| Crystal | Symmetry | Case | Functional | Result | measured |
|---|---|---|---|---|---|
| TiMnGe | P-62m | - | PBEsol | density 7.28 g/cm³; energy above competing phases -51 meV/atom; states at Fermi level 0.38 per eV per atom | - |
| Fe2O3 | C2/m | - | r²SCAN+U | density 4.81 g/cm³ | Fe2O3 (hematite, R-3c): density = 5200 kg/m³, or 5.2 g/cm³ (293 K) |
| AuScHfO5 | P1 | - | r2SCAN | density 7.85 g/cm³; cohesive energy 6.16 eV/atom | - |
| Mn2GaSi | P-31m | - | r2SCAN | density 6.19 g/cm³; energy above competing phases 91 meV/atom; cohesive energy 3.70 eV/atom; states at Fermi level 0.39 per eV per atom | - |
| MgCoC | P3m1 | - | r2SCAN | density 3.86 g/cm³; energy above competing phases 61 meV/atom; cohesive energy 4.62 eV/atom; states at Fermi level 0.46 per eV per atom | - |
| SrY2ZnO5 | Pnma | - | r2SCAN | density 5.28 g/cm³; energy above competing phases 204 meV/atom; cohesive energy 5.84 eV/atom | - |
| V9Mn12InGa2 | I4/mmm | - | r2SCAN | density 6.83 g/cm³; energy above competing phases 15 meV/atom; cohesive energy 3.93 eV/atom; states at Fermi level 0.36 per eV per atom | - |
| Sc2MoN | P4/nmm | - | r2SCAN | density 5.42 g/cm³; energy above competing phases 14 meV/atom; cohesive energy 5.71 eV/atom; states at Fermi level 0.38 per eV per atom | - |
| Al2HfSe5 | P2_1/m | - | r²SCAN+rVV10 | density 4.98 g/cm³; energy above competing phases 21 meV/atom; cohesive energy 4.64 eV/atom | - |
| SrSnO | P3m1 | - | r2SCAN | density 5.80 g/cm³; energy above competing phases 259 meV/atom; cohesive energy 4.36 eV/atom; states at Fermi level 0.21 per eV per atom | - |
| Nb6BiSb | Pm-3 | - | r2SCAN | density 9.81 g/cm³; energy above competing phases 2 meV/atom; cohesive energy 5.63 eV/atom; states at Fermi level 0.32 per eV per atom | - |
| Ru3Bi5 | P-1 | - | r²SCAN+rVV10 | density 10.15 g/cm³; energy above competing phases 51 meV/atom; cohesive energy 4.05 eV/atom; states at Fermi level 0.37 per eV per atom | - |
| Mn3Co4Pt | P-6m2 | no spin | r2SCAN | density 11.43 g/cm³; cohesive energy 3.90 eV/atom; states at Fermi level 1.704 per eV per atom | - |
| indium vanadate-I | - | - | r2SCAN | density 4.60 g/cm³; energy above competing phases 24 meV/atom; cohesive energy 5.31 eV/atom | InVO4 (phase not stated): density = 4.61 g/cm³ (crystalline phase) |
| YAgTa2Te6 | P-1 | no spin | r²SCAN+rVV10 | density 7.87 g/cm³; cohesive energy 4.55 eV/atom; states at Fermi level 0.267 per eV per atom | - |
| SrLa | P-3 | - | r2SCAN | density 3.95 g/cm³; cohesive energy 2.87 eV/atom; states at Fermi level 0.79 per eV per atom | - |
| LaNiMn2N3 | Cmcm | - | r2SCAN | density 7.01 g/cm³; energy above competing phases 35 meV/atom; cohesive energy 4.99 eV/atom; states at Fermi level 0.22 per eV per atom | - |
| BaMg4O5 | I-4 | - | r2SCAN | density 3.81 g/cm³; energy above competing phases 209 meV/atom; cohesive energy 5.04 eV/atom | - |
| Lu2TiO5 | I-4 | - | r²SCAN+U | density 8.06 g/cm³ | - |
| Pd2SnBi2 | P2_1/m | - | r²SCAN+rVV10 | density 11.01 g/cm³; energy above competing phases 20 meV/atom; cohesive energy 3.82 eV/atom; states at Fermi level 0.35 per eV per atom | - |
| MgScSbO5 | P21/c | - | r²SCAN+rVV10 | density 4.92 g/cm³; energy above competing phases 21 meV/atom; cohesive energy 5.61 eV/atom | - |
| Cd2Sc2O5 | C2/m | - | r2SCAN | density 5.58 g/cm³; energy above competing phases 40 meV/atom | - |
| Zn2GeO4 (zinc germanate) | I-42d | no spin | r²SCAN+U | density 5.27 g/cm³ | Zn2GeO4 (R-3): density = 4.823 g/cm³ |
| ordered AlGe0.5Si0.5Te3 | Cc | - | r²SCAN+rVV10 | density 4.61 g/cm³; energy above competing phases 81 meV/atom; cohesive energy 3.37 eV/atom | - |
| Ga8Si | Pmma | - | r2SCAN | density 5.92 g/cm³; energy above competing phases 139 meV/atom; cohesive energy 2.90 eV/atom; states at Fermi level 0.34 per eV per atom | - |
| Mg5B4 | R-3m | - | r2SCAN | density 2.22 g/cm³; energy above competing phases 8 meV/atom; cohesive energy 3.81 eV/atom; states at Fermi level 0.27 per eV per atom | - |
| ScGa2N3 | Cmc2_1 | - | r2SCAN | density 5.10 g/cm³; energy above competing phases 131 meV/atom; cohesive energy 5.04 eV/atom | - |
| Y3BiO6 | Pm | - | r²SCAN+rVV10 | density 6.66 g/cm³; energy above competing phases 70 meV/atom; cohesive energy 6.48 eV/atom | - |
| ScMn3P3 | Cmc2_1 | - | r²SCAN+rVV10 | density 4.23 g/cm³; energy above competing phases 104 meV/atom; cohesive energy 4.41 eV/atom; states at Fermi level 0.26 per eV per atom | - |
| PdBi | P6_3/mmc | no spin | r²SCAN+rVV10 | density 11.10 g/cm³; cohesive energy 3.60 eV/atom; states at Fermi level 0.337 per eV per atom | PdBi (sobolevskite, P63/mmc): density = 11.88 g/cm³ (X-ray density) |
| KMoO2(PO4) | Fddd | - | r²SCAN+rVV10 | density 3.34 g/cm³; energy above competing phases -3 meV/atom; cohesive energy 5.41 eV/atom | - |
| LuCr4Si2 | Pnnm | - | r2SCAN | density 6.92 g/cm³; energy above competing phases 52 meV/atom; cohesive energy 4.27 eV/atom; states at Fermi level 0.41 per eV per atom | - |